Calculated properties

| Crystal | Case | Theory | Remark | Average H–Cu bond length (4 bonds of the defect H, 72-site supercell, single k-point) [angstrom] |
|---|---|---|---|---|
| cuprite (Cu2O) | O vacancy neighboring interstitial H, charge +1, D2d but nearly Td symmetry | PBEsol at r2SCAN's lattice | the H fills the vacancy | 1.639 |